Simulation summary

According to HSE06 on r2SCAN geometries, an O atom (bonded to 1 In and 2 Ga; 3.73 Å from the defect) at interstitial H (charge +1; as a hydroxyl; nearest metals Ga at 2.4 Å, Ga at 2.5 Å, Ga at 2.9 Å, Ga at 2.9 Å and In at 3.4 Å) in amorphous In-Ga-Zn oxide (In:Ga:Zn = 2:3:1) (remark: such values missed their lab check; a learned potential made the glass) has a NQCC C_Q for ¹⁷O of 5.92 MHz.
At the PBEsol on HSE06 geometries level, Ru on Ti's site in tetragonal SrTiO3 in I4/mcm (charge +1, spin 3/2, about C1 symmetry, nucleus: O with 1 Ru at 1.91 Å, 1 Ti at 2.06 Å and 2 Sr at 2.68 Å, 1.91 Å from the atom with the most spin) (remark: some of the distortion may be the host's own) shows a Fermi contact hyperfine coupling a_iso of ¹⁷O of -1.27 MHz, a ¹⁷O dipolar hyperfine coupling T (A∥ = a_iso + 2T) of 4.62 MHz, an eQV_zz/h at the ¹⁷O nucleus of -3.60 MHz and a Voronoi spin population of the atom of 0.181 electrons.
At the HSE06 ΔSCF on r2SCAN+rVV10 geometries level, a surface O atom (bonded to 2 Hf, and to Cl of the adsorbate; level with the adsorbate-free surface's top heavy atom) beside reacted ClF3 (split into ClF2 (on Hf and O) and F (on Hf)) on hydroxylated m-HfO2(001) at a bridging OH coverage of 7.6 nm⁻² (θ = 0.95 nm⁻²) (remark: its lab check passed, but had no case like this; other products may be lower; less sure, as electrons probably drifted into a level that the hole pulls down) shows an O 1s BE (vs. E_vac of the adsorbate-free surface, one-point calibration to experiment) of 539.03 eV and an oxygen 1s core-electron binding energy shift (ΔCEBE) from the same level in the substrate of 3.72 eV.
According to GGA-PBEsol, Ta24Ti36N40 with an amorphous structure (quenched from the melt) (remark: a learned potential made the glass) has a closest Ta···Ta contact of 2.57 Å, a minimum Ta–Ti nearest-neighbour separation of 2.54 Å, a minimum Ta–N nearest-neighbour separation of 1.96 Å, a closest Ti···Ti contact of 2.49 Å, a minimum Ti–N nearest-neighbour separation of 1.87 Å and a closest N···N contact of 2.49 Å.
At the ωB97M-V/SMD//B3LYP-D4 with 12 explicit outer waters level, the aqueous half-reaction [Cu(H2PO4)2(H2O)3] + e⁻ ⇌ [Cu(H2PO4)2(H2O)]⁻ + 2 H2O (ligand, in any protonation state: phosphate) (remark: the method's mean absolute error on like measurements is 0.19 V) shows a standard reduction potential vs. SHE of -0.12 V.
According to r2SCAN+rVV10, the noncentrosymmetric orthorhombic Pca2₁ polymorph of Hf0.5Zr0.5O2 ((011)-oriented film at -2% epitaxial strain, biaxial, one Hf16Zr16O64 special quasirandom structure, uniform switching through the Pbcm phase, oxygen ions passing through the cation planes) (remark: this method missed its lab check; real films switch at far lower fields) has an intrinsic coercive field for forward switching, from the steepest slope of the energy path of 18.6 MV/cm and an intrinsic switching field from the maximum slope of the energy path, backward of 18.2 MV/cm.
According to HISS, an O vacancy with added H near the interface of SiO2 on relaxed Si0.5Ge0.5(001) (0.0 angstroms inside the SiO2 (amorphous) from interface 1) (remark: one site in one model; not checked against measurements) has a binding energy of H relative to a free H atom (positive if bound), charge state 0 before and after binding of 1.03 eV, a binding energy of H relative to a free H atom (positive if bound), charge state -1 before and after binding of 4.33 eV, a hydrogen binding energy referenced to the free atom (Fermi energy at the Si0.5Ge0.5 valence-band maximum, positive if favourable) of 1.75 eV, a binding energy with respect to free atomic hydrogen for a mid-gap Fermi level in Si0.5Ge0.5 (positive means favourable) of 1.16 eV and an Eb vs. free H atom (EF = Ec of Si0.5Ge0.5, > 0 if bound) of 1.72 eV.
At the rev-vdW-DF2 on r2SCAN+rVV10 geometries level, one Cl atom on free-standing pristine graphene (remark: r2SCAN+rVV10 missed the one such barrier measured; bonds of the sheet break open; the atom probably desorbs more easily than it passes; partly strain, at r2SCAN+rVV10's lattice constant) shows a through-sheet diffusion barrier measured from the landing position of 13.03 eV.
According to HSE06-D3(BJ)//r2SCAN+rVV10, the reaction WF6 → WF5* + F* (dissociative adsorption) on monolayer MoS2, with one top S in 16 missing (A = 1.40 nm² per surface cell) (remark: r2SCAN+rVV10 missed its lab check on barriers; the saddle covers only part of the step) has a ΔE‡ (from the adsorbed state) of 0.81 eV, a transition-state energy relative to the separated reactants of 0.30 eV, an Ea,rev of 0.49 eV and an overall energy barrier (largest rise from any state to a later one) of 0.81 eV.
At the DLPNO-CCSD(T)/CBS//B3LYP-D4 plus ωB97M-V/SMD solvation level, the formation of Ti(NH2)4 and Ti(NH2)3(OOH) from H2O2 and Ti(NH2)3(NHTi(NH2)3) in an aqueous medium (in pure water, 1 M undissociated molecules, continuum solvation only) (remark: checked against only a few measurements) shows a ΔG at 25 °C of -11.8 kJ mol⁻¹.
At the RPBE//rev-vdW-DF2 level, the reaction Cu(hfac)(cod)* + O* → Cu(cod)* + CF3C(O)2CHC(CF3)O* on Cu(111) (cod: 1,5-cyclooctadiene, hfac: hexafluoroacetylacetonate) (remark: the saddle is only one stage's, and another may be higher; a lower minimum lies just before the saddle; DFT didn't follow the whole path) shows an activation barrier from reactants adsorbed at infinite separation of 0.67 eV.
According to optB88-vdW//rev-vdW-DF2, the decomposition of CH3* into CH2* and H* over the Mo/Si-terminated (110) facet of MoSi2 in its tetragonal phase (remark: the same calculation in rev-vdW-DF2 missed its lab check) has an activation barrier relative to the adsorbed reactant of 0.51 eV.
At the RPBE on rescaled rev-vdW-DF2 geometries level, Rh in place of one Si atom 5.1 Å below the Si-terminated PtSi(011) surface (axes b < a < c) (remark: the same calculation in rev-vdW-DF2 missed its lab check on pure metals) shows a formation energy of substitutional Rh on the Si site (referenced to the elemental solids) of 1.51 eV.
According to HISS, a regular O atom (as a self-trapping site) near the interface of amorphous HfO2 on amorphous SiO2 (1.1 Å into the amorphous HfO2 from interface 1, at a site bonded to 2 Hf, Fermi level at the VBM of amorphous HfO2) (remark: one site in one model; not checked against measurements) has an E_form in charge state q = +2, referenced to the as-built neutral configuration of -1.56 eV, an E_form in charge state q = +1, referenced to the as-built neutral configuration of -0.60 eV and an E_form in charge state q = 0, referenced to the as-built neutral configuration of 0.00 eV.
At the r²SCAN level, Ge on Y's site next to a vacancy of O in cubic Y2O3 in Ia-3 (charge -1, on the Y site with 6 O at 2.25 to 2.33 Å, atom: O with 1 Ge at 1.91 Å and 3 Y at 2.32 to 2.36 Å, 1.9 Å from the defect) shows a ground-state Bader charge of O of -1.40 e and a change in O Bader charge relative to the perfect crystal of 0.07 e.
According to transition-state theory on r2SCAN+rVV10, the reaction O-H* + O-SnMe3* → (O)2SnMe2* + CH4 (later ligand exchange; following O-H* + SnMe4 → O-SnMe3* + CH4; the grafted Sn is bonded to one O of the surface) on OH-functionalized amorphous SiO2 (4.1 groups/nm²) (in-plane supercell area of 1.45 nm²) (remark: this method missed its lab check on barriers; may be largely strain; one patch of a glass that a learned potential made) has a decadic logarithm of the unimolecular rate constant in s⁻¹ for barrier crossing at 100 °C of -5.5, a decadic logarithm of the unimolecular rate constant in s⁻¹ for barrier crossing at 200 °C of -2.0, a decadic logarithm of the unimolecular rate constant in s⁻¹ for barrier crossing at 300 °C of 0.3 and a decadic logarithm of the unimolecular rate constant in s⁻¹ for barrier crossing at 400 °C of 1.9.
According to RPBE//rev-vdW-DF2, cleavage of Si2H6* into SiH3SiH2* and H* on CsCl-structured RuSi(110) with Ru/Si termination and 7.2 preadsorbed Cl per nm² (in-plane cell area 0.97 nm²) (remark: the surface itself rearranges; the layer rearranges into a higher form than its reference, and a lower one may exist; any barrier to entering the layer is left out) has a TS energy vs. gas-phase reactant of 0.71 eV.
At the r2SCAN+rVV10 level, a shorted capacitor of polar (Pca21) Hf0.5Zr0.5O2 (001) between Mo(110) electrodes (8 cation planes thick, ordered alloy, bcc Mo strained to fit the film, abrupt single-domain model, polarization counted from cubic fluorite, with Zr in place of all the outermost cations at its top interface, polarized toward the top interface, planes counted from the interface that the polarization points away from) (remark: not checked against measurements) shows an average Bader charge of the cations in cation plane 1 of 2.46 e, an average Bader charge of the cations in cation plane 2 of 2.67 e, an average Bader charge of the cations in cation plane 3 of 2.67 e, an average Bader charge of the cations in cation plane 4 of 2.67 e, an average Bader charge of the cations in cation plane 5 of 2.67 e and an average Bader charge of the cations in cation plane 6 of 2.67 e.
At the HISS level, a near-interface Si vacancy, SiO2 on the polar faces of 4H SiC, model no. 4 (1.3 Å into the 4H-SiC from interface 2, the C face, (000-1), of 4H-SiC against SiO2, at a site bonded to 4 C, Fermi level at the VBM of 4H-SiC, against Si) (remark: one site in one model; the defect moves or rebonds away from this site; includes a wider rearrangement of the stack; its rebonding leaves an atom further out short of a bond; not checked against measurements) shows an E_f (q = 0) of 4.45 eV.
According to rev-vdW-DF2 on r2SCAN+rVV10 geometries, the reaction Si-Si + H2 → Si-H + H-Si of one molecule with one Si-Si bond in amorphous SiOₓ with x = 1.5 (modelled as Si44O66) (at one 2.36 Å bond picked for a low transition state, with the attacked Si bonded to 2 O and 2 Si, and the leaving Si to 2 O and 2 Si at angles of 97°, 115° and 117° to the bond) (remark: barely checked against measurements; the glass is a bond-switching model; other bonds change too; probably about 0.2 eV too low, to judge by coupled cluster on molecules; the highest of 2 saddles) has a transition-state energy relative to the gas-phase molecule and pristine glass of 1.80 eV and an activation barrier ΔE‡ referenced to the molecule's most stable precursor state at the bond of 1.41 eV.
At the r²SCAN level, an additional S atom in a-Ti37Al27C36 (averaged over structural models) (remark: not checked against measurements; a site's energy may be too low, if the glass itself settled; a cell of the glass isn't fully settled; a most stable site has a host atom moved to another place, and a lower one may have been missed; the glass itself settled at a site, which makes this unsure; a learned potential made the glass) shows a zero-point correction to the solution energy at the most stable site (from triplet S2 gas) of 0.03 eV.
According to r2SCAN molecular dynamics, one impact of a neutral 25 eV Ne atom on clean W(110) (normal impact, in-plane distance from the aim point 0.87 Å for outermost-layer W and 0.84 Å for W at depth 2.1 Å, sample at 0 K, depths referenced to the topmost host atom, negative outward) (remark: one trajectory, not a mean) has a projectile kinetic energy at 0.8 fs of 25.01 eV, a projectile kinetic energy at 5 fs of 24.94 eV, a projectile kinetic energy at 9.3 fs of 24.63 eV, a projectile kinetic energy at 13.5 fs of 22.82 eV, a projectile kinetic energy at 18.3 fs of 11.03 eV and a projectile kinetic energy at 20.5 fs of 6.28 eV.
At the HSE level, V_O defect in the interface region of a-ZrO2 on a-Al2O3 (0.1 angstroms inside the Al2O3 (amorphous) from interface 1) (remark: one site in one model; a metastable level; the glass itself may hold the carrier; includes a wider rearrangement of the stack; a lower structure may be missing; this method missed its lab check) shows a (+2/+1) charge transition level above the a-ZrO2 VBM of 4.72 eV.
At the HSE level, Y_Hf defect near the interface between amorphous HfO2 and the amorphous InGaZn4O7 beneath it (a-HfO2 side, 0.7 Å from interface 1, site with 5 O nearest neighbors) (remark: one site in one model; shallow levels aren't counted) shows a stable charge state at the a-InGaZn4O7 VBM of 1 e and a charge state of lowest formation energy at the conduction band minimum of amorphous InGaZn4O7 of -1 e.
At the optB88-vdW//rev-vdW-DF2 level, CH3C(CH2)NH2 on the Al-terminated (100) surface of NiAl (remark: the same calculation in rev-vdW-DF2 missed its lab check) shows a binding energy to the surface (negative if bound) of -2.64 eV and an energy of formation from CH4(g), NH3(g) and H2(g) of 0.57 eV.
At the CCSD(T)//ωB97X-D3(BJ) level, the Al(CH3CH)(C2H5)2 + HBr abstraction channel of the gas-phase Br + Al(C2H5)3 reaction shows a 298 K reaction enthalpy of 20.7 kJ mol⁻¹.
At the LAK on r2SCAN geometries level, an O atom (bonded to 1 Ga and 2 Zn; 3.88 Å from the defect) at an O vacancy holding two H (charge +2; as one H on metal and a hydroxyl; the missing O was bonded to 3 In and 1 Zn; nearest metals In at 2.1 Å, In at 2.1 Å, Zn at 2.5 Å, In at 2.6 Å and Zn at 3.2 Å) in amorphous multicomponent oxide with In, Ga and Zn cations in a mole ratio of 2:1:3 (remark: such values missed their lab check; a learned potential made the glass) shows a NQCC C_Q for ¹⁷O of 3.88 MHz.
At the r2SCAN+rVV10 level, the band of the bend of OH bonded to Al (the lower in wavenumber of 2 such; one mode per cell) at the reacting site after the step O-H* + MoO2Cl2 → O-MoO2Cl* + HCl on AlN(10-10) with OH and H coadsorbed one per site on all first-layer Al and N atoms respectively (in-plane cell area of 0.9 nm²) (remark: not checked against measurements; the product may have lower forms) shows an IIR per cell (E ⊥ surface) of 10 km/mol.
According to r²SCAN, InAs (space group F-43m) doped with N to 1.1×10²¹ cm⁻³ (6.25% substitution of As) (without spin-orbit coupling, r2SCAN+rVV10 cell size and shape kept as before doping, periodically spaced neutral dopants) (remark: not checked against measurements; the doped cell is a semimetal) has a zone-folding-corrected conduction-band group velocity relative to the undoped band's, at the Fermi level that one electron per dopant would give of 0.99, an unfolded conduction band (CB) weight at the Fermi level for an electron density equal to the dopant density of 60 %, a relative N weight in conduction-band states at the one-electron-per-dopant filling level of 7.3 % and a replaced-atom character of the undoped conduction band at the energy corresponding to a filling of one electron per dopant of 3.2 %.
According to DD-PBE0 on HSE06 geometries, the Sb_{Ga} defect in β-gallium oxide (charge +1, spin 1/2, on the Ga site with 6 O at a mean 2.00 Å, about Cs symmetry, nucleus: Ga with 4 O at 1.82 to 1.85 Å, 3.42 Å from the atom with the most spin, mean of 2 alike) (remark: this charge is never the stable one; the isotropic part lacks core polarization) has an isotropic hf interaction constant a of ⁶⁹Ga of 62.5 MHz and a ⁶⁹Ga anisotropic hyperfine parameter b (A∥ = a + 2b) of 2.57 MHz.
According to HSE, Sn on B's site beside O on N's site in free-standing monolayer h-BN has a ground-state charge for electron chemical potential at midgap of 0.00 e, a most positive stable charge state of 0.00 e and a most negative stable charge state of -1 e.
According to rev-vdW-DF2 with HSE06 band edges, the Cl_{i} defect in Al8SbAs7 in F-43m, cubic (ordered structure, atoms exchanged with the bulk elements) (remark: a lower state may be missing; not checked against measurements) has a formation energy (EF = Eg/2) of 0.74 eV and an energetically most favorable charge state, Fermi level halfway between VBM and CBM of -1 e.